Task: estimate the r2SCAN+rVV10 result for polar orthorhombic (Pca21) ZrO2 with Nd on 6.25% of the cation sites and compensating vacancies on 1.56% of the O sites ((111) film at 0% biaxial strain, one quasi-random Zr30Nd2O63 cell).
Answer: mean interatomic distance from Nd to its bonded neighbors 2.352 Å

Q: What does r2SCAN+rVV10 give for the band of the Ge-O stretch of OH bonded to Ge (3 modes per cell) at the reacting site before the step O-H* + Hf(NEtMe)4 → O-Hf(NEtMe)3* + HNEtMe on germanium (100)-(2×1) surface with one OH group and one hydrogen atom per dimer and the groups lined up on one side of the row (in-plane cell area of 1.3 nm²) (remark: not checked against measurements)?
A: The IIR per cell (E ⊥ surface) is 76 km/mol.

Task: estimate the PBEsol on HSE06 geometries result for substitutional Si on the Ga site complexed with substitutional Mn on the Ga site (Si_Ga–Mn_Ga) in wurtzite gallium(III) nitride (charge +1, spin 2, about Cs symmetry, nucleus: Mn with 4 N at 1.94 to 2.09 Å, part of the defect and with the most spin).
Answer: atomic spin population (Voronoi partitioning) 3.572 electrons

Task: estimate the DD-PBE0 on HSE06 geometries result for substitutional Ca on the Al site (Ca_Al) in sapphire (aluminium oxide) (charge 0, spin 1/2, about C1 symmetry, nucleus: O with 3 Al at 1.86 to 1.96 Å, 1 O at 2.12 Å and 1 Ca at 2.15 Å, with the most spin).
Answer: ¹⁷O A_iso -75.2 MHz, anisotropic part b of the ¹⁷O hyperfine interaction (A∥ = a_iso + 2b) -79.0 MHz, eQV_zz/h at the ¹⁷O nucleus -7.53 MHz and atomic spin population (Voronoi partitioning) 0.472 electrons

Task: estimate the HSE06 result for substitutional Na on the Zn site complexed with substitutional Cu on the Zn site (Na_Zn–Cu_Zn) in zincite (zinc(II) oxide) (energetically preferred configuration in each charge state) (remark: not checked against measurements).
Answer: (0/-) CTL above the VBM 0.70 eV, pressure coefficient of the (0/-1) charge transition level with respect to the valence band edge 0 meV/GPa and pressure coefficient of EC − ε(0/-1) 16 meV/GPa

Q: What does r2SCAN give for diffusion of the pair of substitutional S and a vacancy on Al sites along the Σ5 (310)[001] symmetric tilt grain boundary in CsCl-type NiAl (remark: not checked against measurements; the defect's lowest form includes an antisite, and might come apart)?
A: The defect segregation energy, E_seg, from the NiAl bulk to the boundary (negative for attraction) is -1.87 eV.

Task: estimate the LC-ωPBE-D3(BJ)/SMD//B3LYP-D4 result for the aqueous cleavage of the Ge-O bond of Ge(OH)-OGeOH (a cluster model of GeO) by HF2⁻ (3 further explicit waters, etchant at 1 mol/L, an alternative to the lowest path found, associative path) (remark: this method missed its lab check; rough, as a constrained structure stands in for a saddle).
Answer: effective activation Gibbs energy at 25 °C (maximum rise above the lowest preceding minimum, reactants included) 64.5 kJ/mol

Task: estimate the HISS result for H_i in a-In-Ga-Sn-O (In:Ga:Sn = 1:1:1) (EF − E_CBM = 0, Δμ = 0 with respect to ½H2) (remark: a learned potential made the glass; not checked against measurements; some of its traps are shallow in r2SCAN, and may ionise in a larger cell).
Answer: standard deviation of the defect formation energy across sites (q = -1) 0.46 eV